Computed values

formula, space group, theory, nearest neighbours (Fe–Rh) [Å], nearest neighbours (Rh–Zn) [Å]
FeRh2Zn, P4/mmm, DFT (r2SCAN), 2.57, 2.60